DFT results

Compound & Symmetry & Case & Method & N↑ − N↓ in the atom's Voronoi cell [electrons] \\
\hline
c-Si & - & substitutional Mo atom, charge -1, spin 1/2, about D2d symmetry, nucleus: Mo with 4 Si at 2.41 Å, part of the defect and with the most spin & r2SCAN on HSE06 geometries & 1.043 \\
monoclinic HfO2 & P21/c & interstitial O next to interstitial O, charge +1, spin 1/2, about C1 symmetry, nucleus: Hf with 8 O at 2.08 to 2.26 Å, 2.21 Å from the atom with the most spin & DD-PBE0 on HSE06 geometries & -0.010 \\
3C-SiC & F-43m & vacancy of Si, 3C polytype, charge -1, spin 3/2, about Td symmetry, nucleus: Si with 4 C at 1.88 to 1.89 Å, 4.73 Å from the atom with the most spin, mean of 12 alike & r2SCAN on HSE06 geometries & -0.001 \\